Calculated properties

HfW2VO8 in P-4m2, on the lattice of HfTi2VO8
functional: r²SCAN
density of states within about 0.4 eV of the Fermi level: 0.378 states/eV per atom
spin polarisation near the Fermi level: 20.95 %
largest spin moment on one atom: 1.960 μB

NiTi3Si8 in Pm-3m
functional: BLYP
density of states within about 0.4 eV of the Fermi level: 0.666 states/eV per atom

MoW2Se9 in P-3m1
functional: r²SCAN
density of states within about 0.4 eV of the Fermi level: 0.720 states/eV per atom

ReW3Se2Te6 in Pm
functional: r²SCAN
density of states within about 0.4 eV of the Fermi level: 0.299 states/eV per atom